Pd7Bi2SbAs2 (I4/mmm) by r²SCAN -> permittivity at 633 nm (ε1) -12, permittivity at 633 nm (ε2) 24
CuNiLaCa (Amm2, No. 38) by r²SCAN -> permittivity at 633 nm (ε1) -3.9, permittivity at 633 nm (ε2) 16
PtCaP (P-6m2, No. 187) by r²SCAN -> permittivity at 633 nm (ε1) -7.2, permittivity at 633 nm (ε2) 7.0
Co2RuAl3 (P4/mmm) by r²SCAN -> permittivity at 633 nm (ε1) -1.9, permittivity at 633 nm (ε2) 16